| Compound | Symmetry | Method | Modulus of rigidity (Hill average) [GPa] | Polycrystalline Young's modulus (Hill) [GPa] | Elastic constant C$_{11}$ [GPa] | Elastic constant C$_{12}$ [GPa] | Elastic constant C$_{13}$ [GPa] | Elastic constant C$_{33}$ [GPa] |
|---|---|---|---|---|---|---|---|---|
| ordered Na$_{0.5}$Li$_{0.5}$Br | P4/mmm | PET-MAD-S 1.6 (machine-learned potential) | 14.79 | 36.90 | 42.94 | 17.51 | 12.18 | 49.52 |
| ordered Sn$_{1.5}$Ge$_{0.5}$C | P3m1 | PET-OMat-S (machine-learned potential) | 34.39 | 89.35 | 114.7 | 37.65 | 59.75 | 133.4 |